{"compound": "K2Cu(CO3)2", "space_group": "Fdd2", "method": "r²SCAN+U", "formation energy from the elements [eV atom⁻¹]": -1.70}